Computed values

At the r2SCAN+rVV10 level, a 6-atom Mn cluster on monolayer 1T-PtSe2 (lowest flat-lying form) (remark: its magnetic state differs between methods; the flat form isn't level) shows a shortest Mn-Mn distance within the cluster of 2.59 Å, a shortest distance to a surface Se atom of 2.47 Å, a net Bader charge on the cluster of 3.04 e, a net Hirshfeld spin moment on the cluster of 8.4 μB and an adhesion energy against the free cluster frozen in this shape (positive if bound) of 6.66 eV.

At the r2SCAN+rVV10 level, Mn_5/O-TiN(111) (full O layer on the next N sites) (most stable isomer lying flat on the surface) (remark: an idealized termination) shows a shortest Mn-Mn distance within the cluster of 2.89 Å, a shortest distance to a surface O atom of 2.06 Å, a net Bader charge on the cluster of 4.39 e, a net Hirshfeld spin moment on the cluster of 4.8 μB and an adhesion energy against the free cluster frozen in this shape (positive if bound) of 9.59 eV.